Calculated properties

Q: What does rVV10 give for C5H4N2Se2 (P2_1/m, #11) (+2% (010) biaxial strain) (remark: doubtful: the cells may be in different spin or electronic states, so their differences needn't come from the stated change)?
A: The volume is 12.3 Å³/atom.